Computed values

2H-vanadium disulfide
functional: r2SCAN+D3(BJ)
density of states within about 0.2 eV of the Fermi level: 0.165 states/eV per atom
spin polarisation near the Fermi level: -54.96 %
largest spin moment on one atom: 0.951 μB

silicon phosphide (space group P6_3mc)
functional: DFT (LDA)
density of states within about 0.2 eV of the Fermi level: 0.293 states/eV per atom
mean Fermi velocity: 7.680 10⁵ m/s

ZnNbF6 (space group P312)
functional: OFR2
density of states within about 0.2 eV of the Fermi level: 1.484 states/eV per atom

ZnScS2 (space group R-3m)
functional: BEEF-vdW
density of states within about 0.2 eV of the Fermi level: 0.613 states/eV per atom
mean Fermi velocity: 2.794 10⁵ m/s
Drude plasma energy (mean over directions): 2.902 eV
Drude plasma energy (in the basal plane): 2.549 eV
Drude plasma energy (along c): 3.504 eV
resistivity times mean free path, ρλ (mean over directions): 19.75 10⁻¹⁶ Ω m²

phi-AgIn2, (110) plane strained biaxially by -1.5%
functional: hybrid DFT (HSE06)
density of states within about 0.2 eV of the Fermi level: 0.310 states/eV per atom
energy relative to the unstrained cell: 0.573 meV/atom
mean in-plane stress, positive in tension: -0.633 GPa

HfFe4Pd (space group F-43m), shear strain of +4.5% between the [110] and [001] directions
functional: TM
density of states within about 0.2 eV of the Fermi level: 0.847 states/eV per atom
spin polarisation near the Fermi level: -31.43 %
largest spin moment on one atom: 2.254 μB

Hf2WN3 (space group Immm)
functional: hybrid DFT (HSE06)
density of states within about 0.2 eV of the Fermi level: 0.219 states/eV per atom

HfTiAg (space group P4/nmm)
functional: optB88-vdW
density of states within about 0.2 eV of the Fermi level: 0.720 states/eV per atom

CuZr2N (space group R-3m)
functional: DFT (r2SCAN)
density of states within about 0.2 eV of the Fermi level: 0.374 states/eV per atom
mean Fermi velocity: 4.195 10⁵ m/s
Drude plasma energy (mean over directions): 3.594 eV
Drude plasma energy (in the basal plane): 3.670 eV
Drude plasma energy (along c): 3.438 eV
resistivity times mean free path, ρλ (mean over directions): 17.87 10⁻¹⁶ Ω m²

Sn2Si3 (space group Imm2)
functional: DFT (r2SCAN)
density of states within about 0.2 eV of the Fermi level: 0.047 states/eV per atom

NiAs-type IrSn
functional: SOGGA
density of states within about 0.2 eV of the Fermi level: 0.390 states/eV per atom
mean Fermi velocity: 7.835 10⁵ m/s

AuNi2In (space group I-4m2)
functional: DFT-PBEsol
density of states within about 0.2 eV of the Fermi level: 0.594 states/eV per atom
mean Fermi velocity: 4.627 10⁵ m/s
shear modulus (Hill average): 41.41 GPa
Young's modulus (Hill average): 114.8 GPa
elastic constant C11: 193.1 GPa
elastic constant C12: 165.7 GPa

Al4BSb5 (space group R3m)
functional: TM
density of states within about 0.2 eV of the Fermi level: 0.035 states/eV per atom

Ca2BiSb2 (space group Immm), (100) plane strained biaxially by +1.2%
functional: rev-vdW-DF2
density of states within about 0.2 eV of the Fermi level: 0.457 states/eV per atom
energy relative to the unstrained cell: 1.748 meV/atom
mean in-plane stress, positive in tension: 0.695 GPa

Ru2Al3 (space group I4/mmm)
functional: DFT-PBEsol
density of states within about 0.2 eV of the Fermi level: 0.280 states/eV per atom

Ca2HfZrAs4 (space group P2/m), on the lattice of Ca2HfZrP4
functional: DFT-PBEsol
density of states within about 0.2 eV of the Fermi level: 0.158 states/eV per atom

Ru2CoAl3 (space group Cmmm)
functional: hybrid DFT (HSE06)
density of states within about 0.2 eV of the Fermi level: 0.287 states/eV per atom
shear modulus (Hill average): 136.3 GPa
Young's modulus (Hill average): 337.1 GPa
Poisson's ratio (Hill average): 0.237
longitudinal speed of sound in a polycrystal: 7.247 km/s
transverse speed of sound in a polycrystal: 4.254 km/s

SrIrFeB2 (space group I-4m2)
functional: hybrid DFT (HSE06)
density of states within about 0.2 eV of the Fermi level: 0.421 states/eV per atom
spin polarisation near the Fermi level: -9.81 %
largest spin moment on one atom: 2.437 μB

Ti2Sn (space group I4/mmm)
functional: r2SCAN-L
density of states within about 0.2 eV of the Fermi level: 1.123 states/eV per atom
mean Fermi velocity: 1.806 10⁵ m/s

Cd3SnSe2Te2 (space group Fmm2)
functional: DFT-PBEsol
density of states within about 0.2 eV of the Fermi level: 0.194 states/eV per atom

VW (space group Amm2), lattice fixed to that of TiW
functional: DFT-PBEsol
remark: doubtful
density of states within about 0.2 eV of the Fermi level: 1.058 states/eV per atom

TiTaGaC (space group P-3m1), -1.5% biaxial strain in the (0001) plane
functional: DFT (r2SCAN)
density of states within about 0.2 eV of the Fermi level: 0.254 states/eV per atom
energy relative to the unstrained cell: 7.355 meV/atom
mean in-plane stress, positive in tension: -5.809 GPa

B5N2PAs2 (space group R3m)
functional: DFT-PBEsol
density of states within about 0.2 eV of the Fermi level: 0.057 states/eV per atom

Ti2HfCN2 (space group Imm2)
functional: AM05
density of states within about 0.2 eV of the Fermi level: 0.369 states/eV per atom